* Sr4Ca4MgAg3 (P1): DFT-PBEsol near-Fermi-level density of states (DOS, window half-width ≈ 0.4 eV) 0.890 states/eV per atom
* SrLa2 (I4/mmm), (110) surface, 10.6 Å film: DFT-HSE06 vacuum work function 2.61 eV
* hexagonal CaIrSn (P-62m, #189), (10-10) surface, film thickness 12.4 Å: MS0 (remark: doubtful: it includes the strain energy of another functional's geometry) surface energy per unit area 1.23 J/m²
* trigonal Ta4Nb2C3 (P3m1, #156), P on the C site (P_C) (site 1 of 3), site fraction 1/12: optB88-vdW near-Fermi-level density of states (DOS, window half-width ≈ 0.4 eV) 0.383 states/eV per atom
* Co3NiAl4 (P4/mmm), Mn substituting for Co (site 2 of 2), 1 in 12: DFT-PBEsol near-Fermi-level density of states (DOS, window half-width ≈ 0.4 eV) 0.555 states/eV per atom, near-EF spin polarization 1.80 %, maximum local spin moment 0.083 μB
* tetragonal CsMg4Bi3 (P4/mmm, #123): HISS calculated largest eigenvalue gap in the neighborhood of the Fermi level 1.251 eV, calculated HOMO-LUMO energy gap ΔEHL 1.251 eV
* orthorhombic Zn3SeTe2 (Pmm2, #25), As on the Te site (As_Te) (site 2 of 3), site fraction 1/8: DFT-HSE06 calculated largest eigenvalue gap in the neighborhood of the Fermi level 1.560 eV, calculated HOMO-LUMO energy gap ΔEHL 0.000 eV
* orthorhombic TiSnSb (Fddd, #70): HSE12 calculated bandgap energy 0.00 eV
* hexagonal La3ZnAlS7 (P6_3, #173), Lu on the La site (Lu_La), site fraction 1/12: DFT-r2SCAN a-axis lattice constant 10.20 Å, c-axis length 6.166 Å, average nearest-neighbor distance at the 10-coordinate dopant site 3.063 Å, change in average atomic volume -0.916 %
* orthorhombic Cs2Mn3Te4 (Ibam, #72), Bi on the Te site (Bi_Te), site fraction 1/16: DFT (LDA) (remark: not the ground state; doubtful: it includes the strain energy of another functional's geometry) ΔE_sub 1.61 eV
* Sr2Cu2CoO2Se2 (I4/mmm), (100) surface, 3.9 Å film: DFT-PBEsol mean nearest-neighbour (NN) spacing 2.221 Å, separation of the film's two opposite outermost atomic planes 7.383 Å, min. internuclear distance 1.941 Å
* cubic Sr2Ir (Fm-3m, #225), (110) surface, film thickness 12.6 Å: r²SCAN+D3(BJ)-ATM calculated bandgap energy 0.00 eV
* stannite-type Cu2ZnGeS4, W on the Ge site (W_Ge), site fraction 1/4: DFT-r2SCAN total spin moment ms of the cell 2 μB
* hexagonal MoCo2 (P6_3/mmc, #194), (10-10) surface, film thickness 12.0 Å: MS1 net magnetization 0.96 μB per atom
* Y8Ag2Ga, (100)-oriented film, about 8 Å thick, orientation given in the ordered crystal's axes, with cadmium in place of the outermost silver: DFT (LDA) near-Fermi-level density of states (DOS, window half-width ≈ 0.2 eV) 1.332 states/eV per atom
* orthorhombic Pd4Ag3 (Immm, #71): SevenNet-l3i5 (machine-learned potential) incompressibility 137 GPa
* orthorhombic CaYCuSTe2 (Cmcm, #63), Na on the Ca site (Na_Ca), site fraction 1/6: DFT-r2SCAN calculated largest eigenvalue gap in the neighborhood of the Fermi level 0.833 eV, calculated HOMO-LUMO energy gap ΔEHL 0.000 eV
* CrAl4 (I4/m): DFT-HSE06 calculated bandgap energy 0.00 eV
* triclinic K2LiBO3 (P1, #1): BLYP calculated largest eigenvalue gap in the neighborhood of the Fermi level 3.855 eV, calculated HOMO-LUMO energy gap ΔEHL 3.855 eV
* hexagonal W3Se2Te4 (P-6m2, #187), Br on the Se site (Br_Se), site fraction 1/8: DFT-r2SCAN (remark: doubtful) total spin moment ms of the cell 0.125 μB, maximum local spin moment 0.043 μB
* monoclinic ordered Cd0.8Zn0.2Se0.2Te0.8 (Cm, #8), (010) surface, film thickness 4.5 Å: PET-MAD-S 1.6 (machine-learned potential) surface energy per unit area 0.25 J/m²
* tetragonal LaIr2In2 (I4/mmm, #139), (100) surface, film thickness 6.4 Å: DFT-r2SCAN mean nearest-neighbour (NN) spacing 2.705 Å, separation of the film's two opposite outermost atomic planes 4.708 Å, min. internuclear distance 2.429 Å
* orthorhombic ordered Sn0.5Si1.5GeC (Fmm2, #42): DFT-PBEsol (remark: doubtful) near-Fermi-level density of states (DOS, window half-width ≈ 0.4 eV) 0.229 states/eV per atom
* trigonal SrPbTeO6 (P312, #149), neutral missing O atom (V_O), supercell size: 27 atoms: DSH+SOC calculated largest eigenvalue gap in the neighborhood of the Fermi level 4.075 eV, calculated HOMO-LUMO energy gap ΔEHL 4.075 eV